Calculated properties

| Formula | Space group | Method | Hole mass 13° off the bc-plane normal [m₀] | m*h,b [m₀] |
|---|---|---|---|---|
| C12H16O2 | P2_1/c | r²SCAN+rVV10 | 2.7 | 20 |